Simulation summary

rock-salt BaSe [Fm-3m, No. 225], -1.5% biaxial strain in the (001) plane by GGA-PBEsol => Hill-averaged shear modulus GH 24.12 GPa, Young's modulus E in the Hill approximation 61.41 GPa, strain energy per atom 5.943 meV/atom, average in-plane normal stress (+ tensile, − compressive) -1.718 GPa, Poisson's ratio from the Hill-averaged bulk and shear moduli 0.273
beta-HgS [F-43m, No. 216] by PET-OMAD-S (machine-learned potential) => Hill-averaged shear modulus GH 13.85 GPa, Young's modulus E in the Hill approximation 38.50 GPa, C11 67.40 GPa, C12 53.93 GPa, C44 22.34 GPa, frequency of the highest optical mode at Γ in the computed cell 269.6 cm⁻¹ [experiment: C11 81.3 GPa (β, 300 K), C12 62.2 GPa (cubic), C44 26.4 GPa (β, 300 K)]
HgZn2Te3 [I-4m2] by PET-OMat-S (machine-learned potential) => Hill-averaged shear modulus GH 18.41 GPa, Young's modulus E in the Hill approximation 47.71 GPa, C11 67.92 GPa, C12 17.45 GPa, C13 31.66 GPa, C33 53.48 GPa
Ni3Pb2O2 [R-3m, No. 166] by PET-OMAD-S (machine-learned potential) => Hill-averaged shear modulus GH 35.46 GPa, Young's modulus E in the Hill approximation 90.53 GPa, C11 129.8 GPa, C12 62.69 GPa, C13 39.34 GPa, C33 86.52 GPa